Relaxed structures from a DFT study of interstitial H near the interface of orthorhombic Hf0.5Zr0.5O2(100) on amorphous Al2O3

They can include metastable forms and reference structures, such as a clean host or a free molecule. Learned potentials proposed many of the starting structures, and made any amorphous part.

A periodic cell (Al54HHf25O181Zr25, charge -1), relaxed in r2SCAN:
286
Lattice="11.3069 0 0 0.0483 11.343 0 0 0 24.4208" pbc="T T T"
O 7.133 4.02 0.024
O 6.2 1.67 0.097
O 1.324 3.44 0.131
O 4.724 4.622 0.093
O 8.636 6.141 0.148
O 3.619 8.251 0.125
O 7.576 8.726 0.11
O 4.523 10.802 0.069
O 10.079 10.104 0.381
O 8.986 2.178 0.493
O 11.123 6.446 0.507
O 1.781 10.969 0.535
Zr 4.138 6.446 1.029
Zr 6.393 11.175 0.96
Zr 1.95 1.669 1.112
Zr 8.878 4.258 1.151
Zr 11.098 8.319 1.209
Hf 5.514 3.186 1.402
Hf 1.08 5.059 1.419
O 3.687 2.487 1.49
Hf 7.549 7.214 1.481
Hf 3.231 9.816 1.52
Hf 9.892 0.618 1.571
H 3.419 0.429 1.969
O 1.553 8.519 2.023
O 8.153 10.994 1.983
O 10.641 4.009 2.071
O 5.956 6.085 2.185
O 9.46 7.921 2.419
O 0.486 1.082 2.548
O 2.82 5.613 2.508
O 5.148 10.149 2.505
O 7.353 3.385 2.571
O 5.9 1.251 2.669
O 3.899 7.948 2.723
O 1.576 3.419 2.8
O 8.396 5.676 2.785
O 10.564 10.255 2.862
O 0.385 6.357 3.114
O 7.109 8.477 3.131
O 9.397 1.725 3.24
O 4.936 3.958 3.284
O 2.63 10.46 3.448
Zr 8.8 9.628 3.711
Zr 4.284 0.484 3.77
Zr 11.147 2.859 3.795
Zr 2.127 7.429 3.769
Zr 6.628 5.111 3.858
Hf 7.502 1.813 4.031
Hf 3.088 4.047 4.055
Hf 9.9 6.35 4.076
Hf 5.329 8.611 4.088
Hf 0.773 10.831 4.149
O 3.102 1.928 4.532
O 7.673 11.078 4.608
O 10 4.308 4.668
O 5.445 6.577 4.697
O 0.838 8.756 4.658
O 2.414 5.788 5.108
O 9.206 8.064 5.105
O 0.124 1.252 5.181
O 6.932 3.499 5.196
O 4.702 10.334 5.189
O 5.789 1.27 5.374
O 1.319 3.514 5.415
O 8.1 5.798 5.393
O 3.542 8.09 5.387
O 10.335 10.34 5.449
O 8.805 1.974 5.832
O 11.098 6.507 5.85
O 6.627 8.813 5.825
O 4.297 4.22 5.861
O 2.039 11.038 5.929
Zr 1.937 1.755 6.414
Zr 8.747 4.041 6.411
Zr 4.214 6.313 6.392
Zr 10.995 8.587 6.418
Zr 6.513 10.877 6.397
Hf 9.976 0.598 6.732
Hf 5.497 2.841 6.74
Hf 0.969 5.103 6.716
Hf 7.76 7.383 6.715
Hf 3.258 9.653 6.764
O 3.785 1.656 7.282
O 10.586 3.929 7.306
O 6.073 6.204 7.252
O 1.537 8.527 7.303
O 8.319 10.779 7.319
O 2.729 5.625 7.724
O 0.456 1.085 7.779
O 7.261 3.376 7.788
O 9.512 7.913 7.785
O 5.057 10.162 7.832
O 6.149 1.12 8.043
O 8.453 5.631 8.005
O 3.905 7.916 8.012
O 10.653 10.169 8.045
O 1.617 3.355 8.065
O 9.397 1.734 8.502
O 4.895 3.934 8.504
O 0.375 6.245 8.472
O 7.161 8.463 8.474
O 2.693 10.752 8.541
Zr 6.619 5.133 9.021
Zr 2.118 7.353 9.017
Zr 4.388 0.55 9.052
Zr 11.11 2.838 9.066
Zr 8.841 9.684 9.089
Hf 0.82 10.8 9.31
Hf 7.598 1.838 9.425
Hf 3.095 3.986 9.37
Hf 9.881 6.365 9.358
Hf 5.381 8.556 9.412
O 5.363 6.509 9.839
O 3.184 1.94 9.939
O 0.93 8.784 9.925
O 10.054 4.339 10.007
O 7.71 11.155 9.975
O 0.178 1.164 10.349
O 2.438 5.703 10.263
O 6.992 3.562 10.391
O 9.305 8.088 10.433
O 4.742 10.309 10.536
O 8.054 5.869 10.564
O 10.3 10.413 10.641
O 5.732 1.327 10.719
O 1.304 3.454 10.736
O 3.521 8.042 10.681
O 6.791 8.878 11.019
O 8.879 2.004 11.184
O 4.353 4.213 11.236
O 11.121 6.585 11.2
O 2.105 10.892 11.214
Zr 1.888 1.533 11.552
Zr 8.628 4.153 11.672
Zr 4.107 6.257 11.654
Zr 11.067 8.739 11.658
Zr 6.526 10.849 11.71
Hf 0.812 5.038 11.902
Hf 7.888 7.407 11.975
Hf 3.4 9.526 12.124
Hf 10.023 0.607 12.173
Hf 5.356 2.73 12.208
O 5.912 6.83 12.356
O 10.458 4.108 12.673
O 8.453 10.674 12.71
O 3.437 1.97 12.773
O 2.352 5.927 12.751
O 1.511 8.528 12.806
O 0.399 1.628 12.962
O 7.099 3.395 12.996
O 8.332 5.708 13.125
O 9.682 8.079 13.146
O 11.12 10.351 13.122
O 6.12 0.916 13.217
O 5.21 9.788 13.207
O 3.822 7.702 13.455
O 7.392 8.261 13.842
O 9.43 1.968 13.928
O 1.372 3.876 13.917
Al 5.634 7.805 13.906
O 2.874 10.451 13.904
Al 10.974 2.97 13.967
O 4.417 3.816 14.14
Al 2.112 7.166 14.065
Al 8.682 9.51 14.085
Al 2.902 2.908 14.19
Al 1.205 9.922 14.199
Al 7.928 2.737 14.384
O 0.316 6.372 14.49
Al 6.407 0.343 14.848
Al 7.693 5.745 14.771
O 5.94 6.088 14.81
Al 10.187 7.361 14.757
Al 4.222 9.96 15.011
Al 4.481 5.182 15.21
O 1.587 8.436 15.303
O 7.786 10.562 15.264
O 8.11 4.146 15.444
Al 0.975 4.962 15.417
O 2.764 5.826 15.369
O 10.043 9.061 15.409
O 6.989 1.83 15.508
O 5.274 8.533 15.506
O 2.342 2.121 15.56
O 10.818 3.863 15.61
O 0.774 10.992 15.634
O 8.922 6.62 15.751
O 5.066 11.34 15.806
Al 1.639 0.923 16.513
O 3.244 9.955 16.529
Al 11.019 9.979 16.591
Al 9.387 3.983 16.689
O 4.448 4.899 16.964
Al 6.114 8.165 17.017
Al 2.219 8.66 16.959
Al 8.212 10.315 16.961
Al 7.323 2.006 17.201
O 1.174 5.245 17.235
O 9.073 2.328 17.307
O 7.853 8.644 17.336
O 6.649 6.474 17.436
O 9.812 10.906 17.441
Al 2.929 5.683 17.485
Al 4.337 11.029 17.494
O 7.29 0.306 17.74
Al 8.562 6.904 17.683
O 0.447 1.397 17.755
O 3.107 7.404 17.773
O 0.73 9.203 17.818
O 2.78 0.658 17.851
O 6.445 3.24 17.924
Al 5.939 4.88 17.923
O 5.347 9.451 17.936
O 9.002 5.099 17.999
O 10.34 7.185 18.249
Al 10.091 1.186 18.256
Al 0.221 5.885 18.598
O 5.059 0.345 18.995
Al 1.633 1.119 19.169
O 3.116 5.379 19.309
Al 0.046 8.371 19.306
Al 6.89 0.142 19.455
O 1.222 7.034 19.485
Al 5.003 9.256 19.625
O 1.675 2.879 19.733
O 5.862 4.981 19.686
O 7.993 6.847 19.715
O 10.2 2.158 19.78
O 10.861 4.776 19.788
Al 3.064 7.274 19.774
O 3.221 9.236 19.835
O 4.999 7.515 19.866
O 8.8 0.217 19.964
Al 9.049 5.17 19.966
O 0.52 11.219 19.974
O 9.828 8.937 20.13
Al 3.051 3.913 20.25
O 4.45 2.868 20.319
O 8.124 3.733 20.304
Al 6.319 6.503 20.344
Al 4.427 1.116 20.436
O 6.822 1.658 20.357
Al 0.087 3.238 20.416
O 6.421 10.063 20.355
O 2.753 0.577 20.495
Al 6.28 3.408 20.461
Al 8.607 2.015 20.638
Al 2.055 10.274 20.748
Al 10.248 10.622 20.663
O 0.823 8.972 20.966
Al 8.915 7.737 21.161
O 9.312 6.019 21.57
O 3.04 7.21 21.813
O 2.506 4.321 21.934
O 4.998 0.348 21.952
O 7.753 8.775 22.032
O 0.205 2.772 22.112
O 6.44 6.33 22.082
Al 6.321 10.357 22.111
O 6.252 3.57 22.262
O 8.738 2.083 22.403
O 0.469 6.366 22.428
Al 0.279 8.123 22.398
O 2.784 10.135 22.412
O 10.284 10.615 22.412
O 5.297 8.942 22.533
Al 2.133 5.928 22.655
Al 3.595 8.598 22.824
Al 1.774 3.006 22.913
O 9.871 8.018 22.878
Al 3.651 0.169 23.106
Al 6.607 7.862 23.121
Al 10.061 6.009 23.297
O 2.684 1.595 23.35
Al 7.292 2.536 23.389
Al 10.188 2.477 23.433
Al 6.09 5.052 23.375
Al 8.847 9.635 23.418
O 7.428 10.926 23.39
O 10.018 4.234 23.758
O 0.809 8.953 23.811
Al 0.251 10.698 23.828
O 11.155 1.115 24.249
O 2.406 5.882 24.382
O 5.953 6.795 24.355

A periodic cell (Al54HHf25O181Zr25, net moment 1 μB), relaxed in r2SCAN:
286
Lattice="11.3069 0 0 0.0483 11.343 0 0 0 24.4208" pbc="T T T"
O 6.248 1.529 0.091
O 8.514 6.246 0.102
O 3.557 8.213 0.129
O 4.484 10.774 0.102
O 1.372 3.423 0.156
O 4.622 4.322 0.28
H 8.294 8.793 0.293
O 10.166 10.151 0.343
O 6.665 8.653 0.362
O 9.027 2.213 0.517
O 11.066 6.486 0.527
O 1.828 11 0.548
Zr 6.431 10.99 0.95
Zr 1.91 1.679 1.143
Zr 8.822 4.303 1.114
Zr 4.111 6.387 1.059
Zr 11.114 8.377 1.215
Hf 5.534 2.977 1.449
Hf 1.038 5.079 1.426
Hf 9.887 0.636 1.535
Hf 3.263 9.734 1.476
Hf 7.662 7.327 1.607
O 3.788 1.776 1.835
O 8.203 10.901 1.956
O 10.614 4.035 2.056
O 6.014 6.226 2.085
O 1.547 8.584 2.067
O 0.419 1.145 2.493
O 7.317 3.421 2.535
O 2.763 5.623 2.544
O 9.497 7.947 2.485
O 5.09 10.194 2.505
O 6.083 1.188 2.731
O 3.867 7.98 2.737
O 1.619 3.391 2.772
O 8.399 5.688 2.793
O 10.612 10.275 2.847
O 0.377 6.375 3.123
O 9.392 1.736 3.232
O 4.886 3.968 3.199
O 7.15 8.568 3.221
O 2.65 10.915 3.156
Zr 4.358 0.636 3.741
Zr 11.135 2.896 3.776
Zr 6.589 5.136 3.811
Zr 2.114 7.422 3.798
Zr 8.86 9.707 3.772
Hf 7.556 1.858 4.079
Hf 3.072 4.091 4.106
Hf 9.897 6.377 4.111
Hf 5.329 8.661 4.1
Hf 0.821 10.904 4.107
O 3.176 2.027 4.625
O 5.425 6.596 4.645
O 10.003 4.343 4.668
O 0.939 8.859 4.655
O 7.727 11.136 4.652
O 0.152 1.286 5.136
O 2.418 5.826 5.143
O 9.229 8.111 5.136
O 6.938 3.56 5.172
O 4.694 10.396 5.15
O 5.807 1.315 5.386
O 1.312 3.559 5.406
O 8.094 5.851 5.376
O 3.564 8.13 5.389
O 10.362 10.384 5.432
O 8.84 2.036 5.843
O 4.338 4.286 5.843
O 11.136 6.568 5.836
O 6.6 8.844 5.846
O 2.089 11.083 5.857
Zr 1.958 1.797 6.412
Zr 8.748 4.102 6.417
Zr 4.238 6.364 6.409
Zr 11.019 8.642 6.424
Zr 6.513 10.911 6.412
Hf 9.984 0.633 6.735
Hf 5.501 2.887 6.749
Hf 0.978 5.143 6.738
Hf 7.779 7.431 6.725
Hf 3.275 9.701 6.758
O 6.092 6.25 7.241
O 3.796 1.715 7.305
O 10.589 3.985 7.308
O 1.554 8.579 7.303
O 8.329 10.818 7.32
O 0.463 1.119 7.75
O 2.751 5.663 7.726
O 7.27 3.417 7.773
O 9.542 7.955 7.79
O 5.063 10.206 7.829
O 6.16 1.159 8.048
O 8.464 5.681 7.998
O 3.919 7.96 8.013
O 10.665 10.21 8.037
O 1.624 3.396 8.062
O 9.409 1.766 8.498
O 4.907 3.981 8.499
O 0.393 6.286 8.47
O 7.18 8.505 8.477
O 2.698 10.809 8.517
Zr 6.636 5.17 9.025
Zr 2.139 7.39 9.025
Zr 4.402 0.59 9.065
Zr 11.118 2.873 9.066
Zr 8.858 9.719 9.1
Hf 0.836 10.829 9.31
Hf 7.614 1.865 9.431
Hf 3.11 4.016 9.377
Hf 9.899 6.402 9.366
Hf 5.398 8.59 9.42
O 5.379 6.544 9.833
O 3.198 1.975 9.946
O 0.943 8.818 9.923
O 10.07 4.373 10.006
O 7.722 11.185 9.981
O 0.2 1.197 10.326
O 2.454 5.736 10.261
O 7.019 3.596 10.374
O 9.319 8.122 10.439
O 4.753 10.341 10.536
O 8.072 5.901 10.561
O 10.316 10.447 10.644
O 5.747 1.359 10.73
O 1.315 3.487 10.737
O 3.536 8.072 10.681
O 6.804 8.908 11.022
O 8.896 2.028 11.182
O 4.371 4.24 11.23
O 11.136 6.616 11.197
O 2.117 10.92 11.21
Zr 1.89 1.561 11.552
Zr 8.636 4.178 11.675
Zr 4.118 6.284 11.655
Zr 11.08 8.769 11.665
Zr 6.534 10.877 11.722
Hf 0.816 5.064 11.908
Hf 7.901 7.434 11.978
Hf 3.41 9.552 12.131
Hf 10.022 0.627 12.186
Hf 5.352 2.755 12.225
O 5.926 6.856 12.348
O 10.468 4.13 12.674
O 8.461 10.692 12.719
O 3.443 1.983 12.771
O 2.367 5.938 12.753
O 1.525 8.55 12.805
O 0.398 1.648 12.958
O 7.108 3.409 12.991
O 8.339 5.728 13.121
O 11.131 10.372 13.132
O 6.13 0.935 13.236
O 9.698 8.101 13.152
O 5.224 9.806 13.207
O 3.832 7.72 13.45
O 7.406 8.277 13.849
O 9.43 1.986 13.929
O 1.383 3.88 13.929
Al 5.645 7.822 13.902
O 2.888 10.464 13.916
Al 10.975 2.988 13.967
O 4.43 3.832 14.123
Al 2.124 7.178 14.065
Al 8.697 9.525 14.096
Al 2.916 2.92 14.191
Al 1.218 9.936 14.208
Al 7.919 2.742 14.388
O 0.33 6.384 14.481
Al 7.699 5.764 14.767
O 5.947 6.104 14.799
Al 10.202 7.374 14.763
Al 6.418 0.346 14.865
Al 4.232 9.964 15.026
Al 4.491 5.196 15.199
O 1.596 8.443 15.304
O 7.808 10.576 15.279
O 8.093 4.16 15.44
Al 0.982 4.974 15.416
O 2.776 5.837 15.367
O 10.054 9.075 15.424
O 6.998 1.833 15.53
O 5.284 8.537 15.504
O 2.403 2.111 15.562
O 10.815 3.886 15.603
O 0.8 10.999 15.649
O 8.943 6.616 15.752
O 5.091 11.324 15.836
Al 1.711 0.91 16.515
O 3.25 9.949 16.544
Al 11.04 9.988 16.601
Al 9.38 4.01 16.67
O 4.464 4.885 16.949
Al 6.136 8.151 17.007
Al 2.224 8.649 16.965
Al 8.239 10.314 16.974
Al 7.344 1.985 17.225
O 1.186 5.235 17.234
O 9.093 2.343 17.279
O 7.875 8.64 17.335
O 6.664 6.46 17.421
Al 2.944 5.667 17.484
O 9.843 10.932 17.46
Al 4.371 10.981 17.524
O 0.52 1.43 17.741
Al 8.569 6.897 17.694
O 7.317 0.291 17.782
O 3.102 7.389 17.78
O 0.731 9.186 17.825
O 2.842 0.658 17.871
Al 5.959 4.858 17.898
O 5.359 9.4 17.946
O 6.457 3.207 17.964
O 8.981 5.087 18.005
Al 10.163 1.242 18.181
O 10.348 7.159 18.255
Al 0.236 5.862 18.605
O 5.083 0.204 19.074
Al 1.69 1.121 19.176
O 3.116 5.357 19.306
Al 0.038 8.344 19.307
Al 6.943 0.069 19.505
O 1.22 7.015 19.503
Al 5.028 9.244 19.648
O 5.856 4.954 19.655
O 7.998 6.84 19.701
O 10.198 2.109 19.768
O 1.68 2.864 19.758
O 10.855 4.739 19.771
Al 3.069 7.262 19.768
O 3.237 9.223 19.846
O 4.994 7.488 19.878
O 0.567 11.223 19.947
Al 9.046 5.149 19.965
O 8.777 0.164 20.077
O 9.813 8.928 20.137
Al 3.07 3.888 20.242
O 4.454 2.821 20.267
O 8.127 3.703 20.326
Al 6.324 6.467 20.318
O 6.813 1.619 20.352
Al 0.081 3.208 20.412
Al 6.276 3.369 20.397
O 6.513 9.956 20.384
O 2.791 0.576 20.53
Al 4.485 1.074 20.472
Al 8.604 1.971 20.648
Al 10.298 10.616 20.621
Al 2.076 10.272 20.736
O 0.821 8.984 20.947
Al 8.888 7.712 21.165
O 9.346 6.018 21.553
O 2.979 7.203 21.808
O 2.553 4.297 21.947
O 5.055 0.268 21.985
O 6.551 6.198 22.016
O 0.207 2.798 22.128
Al 6.367 10.22 22.141
O 6.148 3.453 22.23
O 7.728 8.651 22.208
O 8.727 2.066 22.423
Al 0.352 8.099 22.38
O 2.757 10.139 22.429
O 10.373 10.654 22.375
O 0.473 6.338 22.455
O 5.23 8.868 22.452
Al 2.137 5.894 22.659
O 9.937 8.054 22.817
Al 3.546 8.57 22.821
Al 1.797 2.987 22.917
Al 3.671 0.153 23.112
Al 6.423 7.681 23.104
Al 7.235 2.476 23.349
Al 5.929 4.887 23.338
Al 10.047 6.045 23.277
Al 9.042 9.691 23.273
O 2.747 1.612 23.393
Al 10.181 2.507 23.439
O 7.515 10.782 23.428
O 9.994 4.279 23.768
O 0.849 8.947 23.811
Al 0.356 10.727 23.811
O 5.45 6.5 23.992
O 11.187 1.139 24.224
O 7.092 3.954 24.403
O 2.38 5.843 24.394

A periodic cell (Al54HHf25O181Zr25, charge +1), relaxed in r2SCAN:
286
Lattice="11.3069 0 0 0.0483 11.343 0 0 0 24.4208" pbc="T T T"
O 7.102 3.958 0.048
O 6.236 1.575 0.095
O 1.39 3.454 0.148
O 3.615 8.204 0.116
O 4.525 10.786 0.067
O 4.687 4.486 0.223
O 8.573 6.143 0.16
O 7.458 8.771 0.169
O 10.056 10.207 0.352
O 9.001 2.199 0.485
O 1.87 11.038 0.523
O 11.099 6.393 0.57
Zr 6.478 11.068 0.942
H 1.916 7.925 1.01
Zr 10.86 8.33 1.034
Zr 1.917 1.705 1.134
Zr 8.867 4.277 1.14
Zr 4.162 6.367 1.051
Hf 3.327 9.809 1.442
Hf 5.563 3.018 1.462
Hf 1.074 5.063 1.453
Hf 7.505 7.226 1.518
Hf 9.895 0.663 1.552
O 3.796 1.795 1.794
O 1.533 8.371 1.8
O 8.199 10.973 1.983
O 10.652 3.99 2.053
O 5.91 6.172 2.244
O 9.427 7.921 2.401
O 5.125 10.218 2.45
O 0.438 1.133 2.501
O 2.832 5.627 2.535
O 7.328 3.407 2.559
O 6.074 1.216 2.707
O 3.825 8.038 2.732
O 1.65 3.384 2.775
O 8.366 5.682 2.792
O 10.616 10.238 2.81
O 7.102 8.546 3.123
O 2.649 10.86 3.121
O 9.409 1.752 3.238
O 4.892 3.913 3.216
O 0.405 6.289 3.172
Zr 4.368 0.629 3.736
Zr 8.838 9.664 3.716
Zr 11.161 2.89 3.797
Zr 2.129 7.365 3.825
Zr 6.603 5.112 3.879
Hf 7.568 1.831 4.085
Hf 3.094 4.062 4.122
Hf 9.895 6.341 4.09
Hf 5.327 8.631 4.097
Hf 0.806 10.9 4.092
O 0.947 8.831 4.537
O 3.168 1.993 4.611
O 7.729 11.104 4.627
O 9.994 4.319 4.663
O 5.439 6.597 4.697
O 0.146 1.275 5.141
O 2.433 5.805 5.143
O 9.228 8.084 5.081
O 4.692 10.371 5.115
O 6.941 3.518 5.196
O 5.802 1.286 5.369
O 1.324 3.54 5.408
O 8.101 5.819 5.387
O 3.562 8.104 5.391
O 10.379 10.358 5.404
O 8.836 2.003 5.843
O 4.353 4.266 5.842
O 11.137 6.552 5.824
O 6.621 8.831 5.812
O 2.08 11.054 5.83
Zr 1.953 1.77 6.421
Zr 8.75 4.069 6.436
Zr 4.242 6.348 6.433
Zr 11.012 8.615 6.396
Zr 6.516 10.885 6.4
Hf 9.986 0.601 6.732
Hf 0.971 5.124 6.746
Hf 7.775 7.41 6.72
Hf 3.266 9.681 6.746
Hf 5.504 2.856 6.76
O 3.794 1.688 7.29
O 10.593 3.962 7.302
O 6.098 6.235 7.252
O 1.545 8.549 7.261
O 8.33 10.794 7.301
O 0.464 1.092 7.747
O 2.744 5.637 7.725
O 7.272 3.393 7.785
O 9.543 7.938 7.757
O 5.059 10.182 7.803
O 6.159 1.134 8.038
O 8.464 5.659 7.999
O 3.909 7.94 8.008
O 10.664 10.187 8.022
O 1.62 3.37 8.061
O 9.409 1.743 8.489
O 4.903 3.96 8.493
O 0.387 6.265 8.462
O 7.176 8.489 8.459
O 2.69 10.782 8.498
Zr 6.635 5.147 9.034
Zr 2.131 7.369 9.021
Zr 4.399 0.563 9.058
Zr 11.116 2.848 9.072
Zr 8.856 9.7 9.091
Hf 0.83 10.81 9.304
Hf 7.613 1.844 9.433
Hf 3.106 3.993 9.38
Hf 9.896 6.378 9.365
Hf 5.396 8.567 9.415
O 5.374 6.525 9.828
O 3.193 1.948 9.934
O 0.933 8.795 9.903
O 10.067 4.352 9.999
O 7.719 11.162 9.969
O 0.194 1.177 10.323
O 2.444 5.719 10.255
O 7.007 3.574 10.38
O 9.312 8.101 10.419
O 4.747 10.318 10.518
O 8.068 5.88 10.559
O 10.31 10.426 10.632
O 5.742 1.337 10.718
O 1.314 3.465 10.736
O 3.529 8.053 10.671
O 6.799 8.888 11.009
O 8.892 2.01 11.173
O 4.362 4.221 11.222
O 11.129 6.595 11.192
O 2.11 10.897 11.193
Zr 1.888 1.538 11.55
Zr 8.632 4.159 11.676
Zr 4.11 6.266 11.651
Zr 11.073 8.749 11.655
Zr 6.526 10.858 11.713
Hf 0.812 5.043 11.907
Hf 7.891 7.417 11.972
Hf 3.401 9.532 12.122
Hf 10.017 0.609 12.183
Hf 5.35 2.737 12.218
O 5.917 6.841 12.342
O 10.461 4.109 12.669
O 2.362 5.921 12.749
O 8.451 10.678 12.712
O 3.438 1.967 12.765
O 1.516 8.532 12.793
O 0.396 1.628 12.953
O 7.103 3.397 12.99
O 8.335 5.714 13.117
O 9.684 8.088 13.134
O 11.123 10.354 13.119
O 6.122 0.922 13.221
O 5.213 9.795 13.195
O 3.822 7.706 13.441
O 7.394 8.26 13.844
O 9.426 1.967 13.922
O 1.373 3.869 13.92
Al 5.633 7.806 13.896
O 2.874 10.453 13.902
Al 10.973 2.968 13.963
O 4.419 3.814 14.121
Al 2.114 7.165 14.056
Al 8.679 9.512 14.09
Al 2.905 2.903 14.186
Al 1.205 9.925 14.199
Al 7.92 2.729 14.382
O 0.318 6.37 14.47
Al 10.19 7.36 14.739
Al 7.683 5.742 14.757
O 5.932 6.088 14.788
Al 6.404 0.339 14.851
Al 4.217 9.961 15.014
Al 4.479 5.178 15.196
O 1.588 8.434 15.292
O 7.785 10.561 15.273
O 8.095 4.146 15.437
Al 0.969 4.962 15.411
O 2.761 5.824 15.369
O 10.039 9.056 15.409
O 6.986 1.824 15.516
O 5.264 8.53 15.496
O 2.371 2.101 15.556
O 10.812 3.865 15.601
O 0.777 10.987 15.64
O 8.932 6.605 15.739
O 5.07 11.331 15.817
Al 1.677 0.903 16.51
O 3.233 9.959 16.535
Al 11.012 9.979 16.589
Al 9.379 3.986 16.669
O 4.444 4.88 16.949
Al 6.113 8.145 16.998
Al 2.211 8.654 16.95
Al 8.205 10.308 16.971
Al 7.324 1.988 17.209
O 1.16 5.247 17.233
O 9.074 2.327 17.282
O 7.857 8.627 17.33
O 6.648 6.447 17.392
Al 2.925 5.676 17.464
O 9.811 10.912 17.452
Al 4.347 11.006 17.501
Al 8.553 6.876 17.623
O 0.48 1.405 17.743
O 7.285 0.293 17.773
O 3.099 7.399 17.765
O 0.714 9.181 17.812
O 2.811 0.664 17.869
O 6.452 3.217 17.95
Al 5.936 4.856 17.9
O 5.358 9.427 17.925
O 8.993 5.083 17.999
Al 10.123 1.214 18.199
O 10.307 7.159 18.3
Al 0.221 5.871 18.61
O 5.049 0.231 19.069
Al 1.645 1.121 19.169
O 3.107 5.377 19.294
Al 0.049 8.359 19.308
Al 6.913 0.109 19.497
O 1.218 7.027 19.492
Al 4.999 9.284 19.615
O 1.667 2.878 19.74
O 5.819 4.952 19.666
O 7.896 6.813 19.663
Al 3.058 7.275 19.748
O 10.181 2.142 19.758
O 10.849 4.77 19.812
O 3.209 9.239 19.826
O 4.974 7.529 19.87
O 8.765 0.197 20.044
Al 9.05 5.178 19.958
O 0.52 11.22 19.966
O 9.815 8.959 20.105
Al 3.042 3.92 20.243
O 6.81 1.659 20.35
O 4.43 2.854 20.32
Al 6.237 6.462 20.347
Al 4.41 1.106 20.448
Al 0.074 3.22 20.407
O 8.121 3.759 20.361
O 6.465 10.002 20.401
O 2.735 0.583 20.526
Al 6.26 3.396 20.455
Al 8.594 2.011 20.635
Al 2.048 10.267 20.744
Al 10.251 10.637 20.652
Al 8.786 7.758 20.904
O 0.798 8.97 20.974
O 9.353 6.199 21.54
O 3.045 7.203 21.81
O 2.491 4.351 21.935
O 4.989 0.352 21.973
O 0.207 2.783 22.115
O 6.408 6.267 22.078
O 7.872 8.646 22.1
Al 6.274 10.374 22.128
O 6.211 3.526 22.277
O 8.736 2.069 22.403
Al 0.231 8.204 22.448
O 2.818 10.126 22.399
O 10.321 10.534 22.399
O 0.442 6.445 22.475
O 5.335 8.91 22.558
Al 2.099 5.96 22.652
Al 3.616 8.579 22.796
Al 1.785 3.021 22.904
Al 3.626 0.179 23.119
Al 6.626 7.792 23.121
Al 10.04 6.064 23.318
O 7.452 10.896 23.344
O 2.739 1.652 23.385
Al 7.279 2.498 23.377
Al 10.181 2.506 23.412
Al 6.045 4.981 23.4
O 9.961 8.043 23.378
Al 8.847 9.625 23.411
O 9.985 4.267 23.725
O 0.898 9.036 23.815
Al 0.287 10.745 23.82
O 11.184 1.15 24.223
O 5.926 6.7 24.337
O 2.389 5.906 24.397
